Si(100)-2×1 with the dangling bond of every dimer atom saturated by one F, etch step (*O)2(*SiF)SiF + HF(g) → (*O)2SiF2 + *SiHF (HF breaking the Si-Si dimer bond; O inserted in two of its back bonds), 1.18 nm² slab model by HSE06-D3(BJ)//r²SCAN+rVV10 (remark: r2SCAN+rVV10 missed its lab check on barriers) -> reaction barrier measured from the adsorbed initial state 1.76 eV, ΔE‡ measured from the separated reactants 1.53 eV, reverse barrier 3.37 eV, overall energy barrier (largest rise from any state to a later one) 1.76 eV
(101)-oriented α-cristobalite SiO$_{2}$ with 4.9 single surface silanol groups per square nanometer, etch step (*O)3Si(SH) + HF(g) → (*O)3SiF + H2S(g) (HF replacing SH), 1.63 nm² slab model by HSE06-D3(BJ)//r²SCAN+rVV10 (remark: r2SCAN+rVV10 missed its lab check on barriers) -> reaction barrier measured from the adsorbed initial state 1.57 eV, ΔE‡ measured from the separated reactants 1.07 eV, backward activation energy E$_{a}$,b (adsorbed products as reference) 1.96 eV